1. C vacancy near the interface of SiO2 on 4H-SiC(11-20), 6.8 Å inside the 4H-SiC as measured from interface 2, site with 4 bonds to Si: r2SCAN (remark: one site in one model; shallow levels aren't counted) equilibrium defect charge at E_F − E_V = 0, referenced to the 4H-SiC valence band 2 e, q(E_F = E_C), 4H-SiC -2 e